First-principles data

| Crystal | Case | Method | Remark | Result |
|---|---|---|---|---|
| amorphous In-Ga-Zn-O (In:Ga:Zn = 1:3:6) | O atom (bonded to 4 Zn; 3.35 Å from the defect) at an O vacancy holding one H (charge -1; as H on metal; the missing O was bonded to 1 In, 1 Ga and 2 Zn; nearest metals Zn at 1.5 Å, Ga at 1.7 Å, Zn at 2.0 Å, In at 2.6 Å and Ga at 3.5 Å) | r2SCAN | such values missed their lab check; a learned potential made the glass; metals trap two of the electrons, and in HSE06 such forms are almost never as stable as charge +1 | C_Q (e²qQ/h) of ¹⁷O 1.55 MHz; EFG asymmetry parameter η 0.86 |
| gaseous PtMe3(NH2) | name: amidotrimethylplatinum | r2SCAN-D4//ωB97X-D3(BJ) | not checked against measurements | IE_v 8.13 eV; ionization energy (adiabatic) 7.39 eV; EA_vert 0.39 eV; EA_ad 1.43 eV |
| Hf₂Si₂O₅N₂ in the amorphous state | reaction Hf-N + HCl → Hf-Cl + H-N of one molecule with one Hf-N bond, at one bond of length 2.01 Å chosen for a low saddle-point energy, nearest neighbours 3 O and 2 N for the attacked Hf and 4 Hf for the leaving N (at 96°, 103° and 151° relative to the bond) | PBE0-D3(BJ) on r2SCAN+rVV10 geometries | a learned potential made the glass; the molecule falls apart with no barrier; the attacked bond doesn't fully break | calculated zone-center band gap of the reacted supercell 4.65 eV |
| bare (0001)-oriented β-Si₃N₄ surface | Ta atom (in C10H29N5Ta; bonded to 5 N, and to N of the surface) of reacted Ta(NMe2)5 (split into C8H23N4Ta (on N and Si), H (on N) and C2H6N (on Si)), at a coverage of 0.67/nm² | r2SCAN+rVV10 | the surface is metastable, as it has a lower form; other products may be lower | minimum bond distance r_min(Ta–N) 1.99 Å; longest Ta–N bond 2.58 Å; adsorbate–surface Ta–N bond length 2.55 Å; z coordinate relative to the highest non-hydrogen atom of the slab without adsorbate 2.0 Å |